{"compound": "NiCdF6", "space_group": "R-3", "method": "HSE06", "calculated widest gap near the Fermi level [eV]": 3.783, "calculated gap between filled and empty levels [eV]": 3.783}
{"compound": "AlY4S3", "space_group": "Cmmm", "system": "neutral Y_i defect, 32-atom cell", "method": "HSE06", "density of states within about 0.4 eV of the Fermi level [states/eV per atom]": 0.336}
{"compound": "ZrPd14Bi", "space_group": "P4/mmm", "system": "neutral Pd vacancy (site 5 of 5), 32-atom cell, from the pure elements", "method": "r2SCAN", "formation energy [eV]": 1.26}
{"compound": "RuLaGe", "space_group": "P4/nmm", "system": "(100) surface plane, 17.2 Å film", "method": "LDA", "remark": "doubtful: it includes the strain energy of another functional's geometry", "surface energy [J/m²]": 1.38}
{"compound": "AlPd4Ti3", "space_group": "Pmma", "system": "neutral v_Ti defect (site 3 of 3), 32-atom cell", "method": "r²SCAN+rVV10", "density of states within about 0.4 eV of the Fermi level [states/eV per atom]": 0.747, "spin polarisation near the Fermi level [%]": 26.30, "net spin moment of the cell [μB]": 8.795, "largest spin moment on one atom [μB]": 0.817}
{"compound": "strontium tellurate", "space_group": "P2/c", "method": "PBEsol", "calculated band gap [eV]": 1.88}
{"compound": "PbSbO2I", "space_group": "Cmcm", "method": "BEEF-vdW", "mean electron effective mass [electron masses]": 0.37}
{"compound": "Zn6S3Se2Te", "space_group": "P3m1", "method": "DD-r²SCANH", "calculated widest gap near the Fermi level [eV]": 1.668, "calculated gap between filled and empty levels [eV]": 1.668}
{"compound": "ZnRh3", "space_group": "I4/mmm", "system": "neutral O_i defect, 32-atom cell, Zn-rich", "method": "HSE06", "remark": "doubtful: it includes the strain energy of another functional's geometry", "formation energy [eV]": 1.58}
{"compound": "MgCu2O4", "space_group": "Imma", "system": "neutral Cu vacancy (4-fold site), 28-atom cell", "method": "HSE06", "density of states within about 0.4 eV of the Fermi level [states/eV per atom]": 0.097, "spin polarisation near the Fermi level [%]": -94.18, "net spin moment of the cell [μB]": 5, "largest spin moment on one atom [μB]": 0.846}
{"compound": "W3TaS5Se3", "space_group": "P1", "method": "r²SCAN+D3(BJ)", "density of states within about 0.4 eV of the Fermi level [states/eV per atom]": 0.243}
{"compound": "AlCo8", "space_group": "I4/mmm", "system": "(001) surface plane, 7.0 Å film", "method": "r²SCAN+rVV10", "density of states within about 0.2 eV of the Fermi level [states/eV per atom]": 0.698, "spin polarisation near the Fermi level [%]": -47.53, "largest spin moment on one atom [μB]": 1.968}